DD-PBE0 on HSE06 geometries run on α-quartz SiO2 (P3221), B on Si's site next to Mg on Si's site, charge -2, spin 1/2, about C1 symmetry, nucleus: O with 1 B at 1.47 Å and 1 Mg at 2.00 Å, with the most spin finished: a_iso(¹⁷O) = -60.5 MHz, ¹⁷O dipolar hyperfine coupling T (A∥ = a_iso + 2T) = -138 MHz, electric quadrupole interaction constant eQV_zz/h of O-17 = -15.5 MHz, spin density integrated over the atom's Voronoi cell = 0.928 electrons
DD-PBE0 on HSE06 geometries run on monoclinic HfO2 (P21/c), N on O's site next to a vacancy of O, charge 0, spin 1/2, on the O site with 4 Hf at a mean 2.20 Å and the O site with 3 Hf at a mean 2.08 Å, about C1 symmetry, nucleus: O with 3 Hf at 2.05 to 2.12 Å, 3.62 Å from the atom with the most spin finished: a_iso(¹⁷O) = -11.0 MHz, ¹⁷O dipolar hyperfine coupling T (A∥ = a_iso + 2T) = -3.05 MHz, electric quadrupole interaction constant eQV_zz/h of O-17 = 0.78 MHz, spin density integrated over the atom's Voronoi cell = 0.044 electrons